First-principles data

| Crystal | Space group | System | Method | Remark | Result |
|---|---|---|---|---|---|
| Cd5SSe3Te | R3m | - | DFT (PBEsol) | - | calculated bandgap energy 0.0 eV |
| zincblende aluminium nitride | - | Cr_Al defect, 1 in 27 | PBEsol+DMFT | - | maximum long-time d-shell magnetic moment in the paramagnetic phase 2.812 μ_B; maximum short-time (τ = 0) d-shell moment 3.007 μ_B |
| RhPoAt | C2/m, No. 12 | free-standing 2D crystal, 3 layers | N12-SX | - | electron affinity (EA) 3.6 eV |
| Ni2Cu (001) surface | C2/c, No. 15 | 8.1 Å film | hybrid DFT (HSE06) | doubtful: it includes the strain energy of another functional's geometry | specific surface energy 1.2 J m-2 |
| CsUAuTe3 (110) surface | Cmcm, No. 63 | 12.5 Å film | DFT (PBEsol) | - | average nearest-neighbor distance 2.919 Å; distance between the top and bottom atomic planes of the slab 11.36 Å; min. internuclear distance 2.642 Å |
| rutile MoO2 | P42/mnm | - | PBEsol+DMFT | - | maximum long-time d-shell magnetic moment in the paramagnetic phase 0.118 μ_B; maximum short-time (τ = 0) d-shell moment 1.640 μ_B; effective mass enhancement 1.232 |
| SnSi3CGe3 (010) surface | Amm2, No. 38 | 16.5 Å film | DFT (PBEsol) | doubtful: the cells may differ in a second way, such as a distortion that only some of them made, so their differences needn't come from the stated change | electronic density of states near the Fermi level (within about 0.2 eV) 0.287 states/eV per atom |
| In5GaTeSe5 | P3m1, No. 156 | - | r2SCAN+D3(BJ) | - | cell length a 4.030 Å; c-axis lattice parameter 25.28 Å |
| MgTi (101) surface | P4/nmm, No. 129 | 8.2 Å film | hybrid DFT (HSE06) | - | electronic density of states near the Fermi level (within about 0.2 eV) 0.535 states/eV per atom |
| TiMoCu | P4/nmm, No. 129 | Cu_Ti× defect, 24-atom cell, from the pure elements | PET-OMAD-S (machine-learned potential) | - | E_form 1.2 eV |
| Y2VIr3 | R-3m, No. 166 | - | PET-OMAD-S (machine-learned potential) | - | bulk modulus K 175 GPa |
| MoRu2Ni | P4/mmm | neutral Ni vacancy, 32-atom cell | AM05 | - | electronic density of states near the Fermi level (within about 0.4 eV) 0.922 states/eV per atom |
| NaHgSe (010) surface | C2/m, No. 12 | 5.4 Å film | GW (G0W0 from r2SCAN) | - | calculated min. direct gap 4.112 eV |
| Pb6STeSe4 | Cm, No. 8 | - | hybrid DFT (HSE06) | - | average distance from Te to its 6 nearest neighbors 3.203 Å; average distance from Se to its 6 nearest neighbors 3.093 Å |
| TaMo3Ru10Co2 | I4/mmm, No. 139 | - | DFT (r2SCAN) | - | heat of formation 0.0 eV atom⁻¹ |
| SrAu3Sn2 | P-1, No. 2 | v_Au× defect (12-fold site), 24-atom cell, from the pure elements | DFT (PBEsol) | - | E_form 0.4 eV |
| Lu2TiO5 | C2/c, No. 15 | v_Lu× defect, 32-atom cell, from the pure elements | MACE-MPA-0 (machine-learned potential) | - | E_form 11.7 eV |
| GaB2As2Sb (100) surface | Imm2, No. 44 | 3.5 Å film | hybrid DFT (HSE06) | doubtful: it includes the strain energy of another functional's geometry | specific surface energy 0.6 J m-2 |
| Pt5TlP | P4/mmm | neutral N interstitial, 28-atom cell | HISS | - | electronic density of states near the Fermi level (within about 0.4 eV) 0.216 states/eV per atom |
| HfTaS2Te2 | P3m1 | neutral Hf vacancy, 24-atom cell | r2SCAN+D3(BJ) | - | maximum host-atom displacement Δr_max 0.258 Å |
| Rh2Cu2Zn3 (0001) surface | R-3m, No. 166 | 6.0 Å film | MS-PBEl | - | electronic density of states near the Fermi level (within about 0.2 eV) 0.735 states/eV per atom |
| KLi2Sb | Pmmn, No. 59 | - | hybrid DFT (HSE06) | - | calculated bandgap energy 1.5 eV |
| delafossite copper aluminum dioxide | R-3m, No. 166 | Ag_Al defect, 1 in 16 | DFT (PBEsol) | - | substitutional energy 8.5 eV |
| CuInSeS | Cc, No. 9 | - | r2SCAN+D3(BJ) | doubtful: the gap is so narrow that the bands may be inverted | effective mass of electrons 0.06 m_0 |
| YNiP | P63/mmc | neutral Y-on-Ni antisite, 36-atom cell | PBEsol+DMFT | - | maximum long-time d-shell magnetic moment in the paramagnetic phase 0.040 μ_B; maximum short-time (τ = 0) d-shell moment 0.992 μ_B |
| Y2Sc3InN6 | P2/m | O substituting for N (next to 4 Sc and 2 Y), 1 in 12 | DFT (r2SCAN) | - | calculated largest gap near EF 1.060 eV; calculated gap between the highest occupied and lowest unoccupied levels 0.000 eV |
| trilithium niobate (Li3NbO4) | I4/mmm, No. 139 | (100) facet, 10.2 Å film | rev-vdW-DF2 | doubtful: it includes the strain energy of another functional's geometry | specific surface energy 0.7 J m-2 |
| Sr2CoNbO6 | Fm-3m | neutral O interstitial, 40-atom cell, from the pure elements | hybrid DFT (HSE06) | doubtful: it includes the strain energy of another functional's geometry | E_form 2.1 eV |
| Co2NiB (110) surface | I-4, No. 82 | 11.8 Å film | DFT (r2SCAN) | - | calculated bandgap energy 0.0 eV |
| TaNbCo5Ni | P4/mmm | neutral Co vacancy (next to 8 Co and 4 Nb), 32-atom cell | DFT (r2SCAN) | - | average outward displacement of the defect's nearest neighbors -0.001 Å; maximum host-atom displacement Δr_max 0.013 Å |
| Ba2IrO4 | I4/mmm | (001) surface, 6.6 Å film | DFT (r2SCAN) | - | specific surface energy 0.5 J m-2 |
| Ca4Pd2N (100) surface | I4/mmm, No. 139 | 4.7 Å film | DFT (PBEsol) | - | workfunction 2.7 eV |